Crystal; Space group; Theory; Remark; Absorption threshold for vertical transitions at α = 1 μm⁻¹ [eV]; Theoretical absorption onset relative to the band gap [eV]; Absorption threshold for vertical transitions at α = 10 μm⁻¹ [eV]; Direct absorption coefficient at 589 nm [per μm]; Maximum theoretical PV efficiency for a 0.5-micrometer-thick absorber (direct absorption only) [%]
NaAcCoO4; P2_1/m; r2SCAN+U shifted to the HSE06 gap; -; 3.19; 0.04; 3.56; 0.00; 2.9
SbPO2Cl6; P2_1/c; r2SCAN+rVV10 shifted to the HSE06 gap; -; 3.88; 0.12; 4.46; 0.00; 0.2
Ba2PN3; P-1; r2SCAN shifted to the HSE06 gap; -; 3.04; 0.13; 3.58; 0.00; 3.8
Cs3Na3PbBr8; R-3m; r2SCAN shifted to the HSE06 gap with spin–orbit coupling; -; 4.16; 0.26; 4.16; 0.00; 0.0
Tl2UO4; I4/mmm; r2SCAN shifted to the HSE06 gap with spin–orbit coupling; -; 3.54; 0.88; 4.23; 0.00; 1.2
C-type aluminum metaphosphate; -; r2SCAN shifted to the HSE06 gap; -; 8.83; 0.84; 9.76; 0.00; 0.0
EuMgSi2O6; C2/c; r2SCAN shifted to the HSE06 gap; -; 4.14; 1.25; 4.53; 0.00; 0.9
YGe2NbO8; I-4m2; r2SCAN shifted to the HSE06 gap; -; 4.77; 0.23; 4.93; 0.00; 0.0
NaU(SO4)2·H2O; P3_221; r2SCAN+U shifted to the HSE06 gap; -; 3.45; 0.05; 4.78; 0.00; 1.2
C20H18O; P-1; r2SCAN+rVV10 shifted to the HSE06 gap; -; 3.36; 0.09; 4.29; 0.00; 1.3
Rb3Pr2PmS6; C2/m; r2SCAN+rVV10 shifted to the HSE06 gap; 4f levels left out; 3.56; 0.43; 3.67; 0.00; 0.9
InBrF2; C2/m; r2SCAN+rVV10 shifted to the HSE06 gap; -; 4.41; 0.27; 5.81; 0.00; 0.0
Cs3YAc2O6; C2/m; r2SCAN shifted to the HSE06 gap; -; 4.07; 0.24; 5.77; 0.00; 0.0
RbSrBiCl6; P-31c; r2SCAN shifted to the HSE06 gap with spin–orbit coupling; -; 4.07; 0.01; 4.07; 0.00; 0.0
Na3LiTi2F12; P-421c; r2SCAN shifted to the HSE06 gap; -; 7.26; 0.04; 7.34; 0.00; 0.0
C14H17N5OS2Zn; P-1; r2SCAN+rVV10 shifted to the HSE06 gap; -; 3.24; 0.00; 3.35; 0.00; 2.4
NaHg(SO4)F; C2/c; r2SCAN shifted to the HSE06 gap; -; 4.57; 0.86; 5.25; 0.00; 0.0
K2PaNbO6; P4mm; r2SCAN shifted to the HSE06 gap; -; 4.45; 0.09; 5.19; 0.00; 0.0
K2NaInCl4; P2/m; r2SCAN+rVV10 shifted to the HSE06 gap; -; 4.10; 0.21; 4.42; 0.00; 0.0
KBaCrCl6; P-31c; r2SCAN+U+rVV10 shifted to the HSE06 gap; -; 4.21; 0.14; 4.27; 0.00; 0.0
Y5O4F7; Aea2; r2SCAN shifted to the HSE06 gap; -; 7.42; 0.44; 7.67; 0.00; 0.0
KSbIF3; P-1; r2SCAN shifted to the HSE06 gap; -; 4.20; 0.06; 4.32; 0.00; 0.0
PbHfV2O8; P-3m1; r2SCAN shifted to the HSE06 gap; -; 4.90; 0.29; 4.95; 0.00; 0.0
LiBaAuS2; P2/c; r2SCAN+rVV10 shifted to the HSE06 gap; -; 3.17; 0.57; 3.53; 0.00; 2.4
RbMn3AlO8; Cm; r2SCAN+U shifted to the HSE06 gap; -; 3.28; 0.02; 3.69; 0.00; 2.2
C10H11ClN2OS; P-1; r2SCAN+rVV10 shifted to the HSE06 gap; -; 4.11; 0.09; 4.55; 0.00; 0.0
GaAl2VO6; R3; r2SCAN+U shifted to the HSE06 gap; -; 3.42; 0.09; 5.66; 0.00; 0.9
RaSr2Mn2Si4O14; C2; r2SCAN+U shifted to the HSE06 gap; -; 3.57; 0.06; 4.59; 0.00; 0.5
K3TbGe3O8(OH)2; Pnma; r2SCAN shifted to the HSE06 gap; 4f levels left out; 5.83; 0.22; 6.58; 0.00; 0.0
C9H15CoNO7P2; Cc; r2SCAN+rVV10 shifted to the HSE06 gap; -; 5.77; 0.74; 7.90; 0.00; 0.0
TlFeMo2O8; P-3m1; r2SCAN+U shifted to the HSE06 gap; -; 3.75; 0.18; 3.88; 0.00; 0.6
SrGd2O4; Pnma; r2SCAN shifted to the HSE06 gap; -; 5.28; 0.21; 5.87; 0.00; 0.0